First-principles data

Calculations on the (100) surface plane of orthorhombic zirconium titanium nitride (ZrTiN2) (Pmmn) (9.3-Å-thick slab) with revPBE yield a density of states N(E) averaged over approximately E_F ± 0.2 eV of 0.437 states/eV per atom.
With SevenNet-l3i5 (machine-learned potential), we obtain for nitrogen-site carbon (site 2 of 3) in rhombohedral hafnium titanium nitride (HfTi4N5) (R-3m) (1 of 20 replaced) a substitutional energy of 1.4 eV.
Calculations on the (11-20) surface plane of trigonal gallium aluminum arsenide (Ga2AlAs3) (P3m1) (6.1-Å-thick slab) with GGA-PBEsol yield an electron affinity of 4.9 eV.
Calculations on SiGe4C (Cm) with PBE+D3(BJ) yield a density of states N(E) averaged over approximately E_F ± 0.4 eV of 0.254 states/eV per atom.
With DFT-LDA, we obtain for the (010) surface plane of monoclinic GeSi2N4 (P21/m) (7.4-Å-thick slab) an ionization potential of 6.2 eV.
Calculations on neutral interstitial silicon in diamond cubic silicon (Fd-3m) (supercell size: 54 atoms, reference: pure elements) with modified Tersoff (force field) yield a formation enthalpy of 3.3 eV.
With GGA-PBEsol, we obtain for cobalt-site cadmium in orthorhombic lithium cobalt nickel oxide (Li2CoNiO4) (Imma) (1 of 4 replaced) a density of states N(E) averaged over approximately E_F ± 0.4 eV of 0.316 states/eV per atom, a spin polarization around the Fermi energy of 52.92 %, a M_tot per cell of 3.004 μ_B and a maximum atom-resolved spin moment of 0.579 μ_B.
Calculations on ZrTiSe4 (P2/m) with DFT-LDA yield a density of states N(E) averaged over approximately E_F ± 0.2 eV of 0.232 states/eV per atom.
Calculations on the (100) surface plane of monoclinic yttrium scandium indium nitride (YScInN3) (C2/m) (14.7-Å-thick slab) with r2SCAN meta-GGA yield an ionization potential of 3.2 eV.
Calculations on a sheet of rhombohedral ScNbPTe2 (R3m) (1 layer thick) with PBE+D3(BJ) yield an energy of cleavage of 0.6 J/m2.
Calculations on the (010) surface plane of orthorhombic VW2CN2 (Amm2) (8.5-Å-thick slab) with GGA-PBEsol yield a density of states N(E) averaged over approximately E_F ± 0.2 eV of 0.455 states/eV per atom.
Calculations on hexagonal cesium vanadium bromide (CsVBr3) (P63/mmc) with HSE06 hybrid DFT (remark: not the ground state) yield a calculated band gap E_g of 3.0 eV.
With PBE+D3(BJ), we obtain for a sheet of 3R-niobium disulfide (R3m) (1 layer thick) an electron work function of 6.0 eV.
Calculations on W substituting for Mo in a sheet of MoTe2 (1 in 12) with HSE06 hybrid DFT yield an electron affinity of 3.5 eV.
Calculations on rhombohedral Al4P3As (R3m) with SevenNet-l3i5 (machine-learned potential) (remark: without LO-TO splitting) yield a highest optical phonon frequency at Γ of 423 cm^-1.
With MACE-MPA-0 (machine-learned potential), we obtain for neutral antisite aluminum on the indium sublattice in hexagonal indium aluminum oxide (InAlO3) (P63/mmc) (supercell size: 30 atoms, reference: pure elements) a formation enthalpy of -3.1 eV.
With GGA-PBEsol, we obtain for the (11-20) surface of HfWN2 (P-6m2) (4.4 Å film) a surface formation energy of 2.8 J/m2.
With GGA-PBE, we obtain for trigonal HfSeTe (P3m1) (remark: doubtful: it includes the strain energy of another functional's geometry) a ΔH_f of -1.2 eV/atom.
With GGA-PBEsol, we obtain for the (001) surface of rutile-type ZrO2 (P42/mnm) (8.1 Å film) an electron affinity of 2.2 eV. In experiments on ZrO2 (phase not stated), the electron affinity is 2.07 eV.
With GGA-PBE, we obtain for neutral antisite germanium on the magnesium sublattice (site 1 of 2) in rhombohedral Mg2TiGeO6 (R3) (supercell size: 40 atoms, reference: pure elements) a formation enthalpy of 4.6 eV.
Calculations on gallium-site zinc (site 3 of 3) in monoclinic Ga3AlN3P (Cm) (Zn doping level: 5.56%) with r2SCAN meta-GGA yield a unit-cell parameter a of 12.41 Å, a cell length b of 3.277 Å, a lattice parameter c of 5.802 Å, an average nearest-neighbor distance at the 4-coordinate dopant site of 2.117 Å and a ΔV_atom/V_atom of -0.513 %.
With GGA-PBEsol, we obtain for sodium-site lithium in rock-salt sodium fluoride (Fm-3m) (1 of 16 replaced) a substitutional energy of -0.2 eV.
With GGA-PBEsol, we obtain for the (100) surface plane of tetragonal YNi2B2C (yttrium nickel borocarbide) (I4/mmm) (3.5-Å-thick slab) a mean nearest-neighbour distance of 1.797 Å, a z_max − z_min of the slab's atomic positions of 1.938 Å and a minimum distance between any two atoms of 1.471 Å.
Calculations on orthorhombic titanium tantalum niobium carbide (TiTa3NbC5) (Imm2) with PET-OMat-S (machine-learned potential) yield a minimum optical phonon frequency ω_min at the Γ point (imaginary modes negative) of 87.95 cm^-1.
With GGA-PBEsol, we obtain for the (0001) surface plane of hexagonal tantalum disilicide (10.9-Å-thick slab) a density of states N(E) averaged over approximately E_F ± 0.2 eV of 0.715 states/eV per atom.
Calculations on monoclinic Sn2GeCSi8 (Cm) with r2SCAN meta-GGA yield a mean Ge–neighbor distance (4 nearest neighbors) of 2.393 Å and a mean C–neighbor distance (4 nearest neighbors) of 2.174 Å.
With GGA-PBEsol, we obtain for the (001) surface of CoAl (C2/m) (15.5 Å film) (remark: doubtful) a net spin moment of 0.2 μ_B/atom.
With GGA-PBE, we obtain for a neutral Nb vacancy in HfNbCN (R3m) (28-atom cell) a density of states N(E) averaged over approximately E_F ± 0.4 eV of 0.252 states/eV per atom.
With GGA-PBE, we obtain for the (11-20) surface plane of trigonal GeSi2 (P3m1) (5.9 Å layer with hydrogen surface passivation) an ionization potential of 4.8 eV.
Calculations on the (11-20) surface plane of w-aluminum nitride (9.4-Å-thick slab) with revPBE yield an ionization potential of 5.7 eV. When AlN (P63mc) is measured, the ionisation energy is 9.5 eV (air-exposed epitaxial film, unchanged after sputter and anneal, synchrotron ARUPS).
With GGA-PBE, we obtain for the (11-20) surface plane of rhombohedral mercury zinc telluride (HgZnTe2) (R3m) (8.8-Å-thick slab) an ionization potential of 5.0 eV.
Calculations on orthorhombic zirconium titanium nitride (ZrTi2N3) (Immm) with DFT-LDA (remark: doubtful: it includes the strain energy of another functional's geometry) yield a ΔH_f of -2.3 eV/atom.